First-principles data

- BN (boron nitride) (Fm-3m, #225): PET-OMat-S (machine-learned potential) (remark: doubtful: it includes the strain energy of another functional's geometry) E − EWZ 1762 meV atom⁻¹
- zincblende boron phosphide (F-43m, #216): LDA (remark: doubtful: it includes the strain energy of another functional's geometry) E − EWZ -11.75 meV atom⁻¹
- InN (F-43m): PBEsol E − EWZ 10.42 meV atom⁻¹
- zinc-blende CdS (F-43m): PBE E − EWZ 1.03 meV atom⁻¹
- AlN (aluminum nitride) (F-43m, #216): PBE (remark: doubtful: it includes the strain energy of another functional's geometry) E − EWZ 22.53 meV atom⁻¹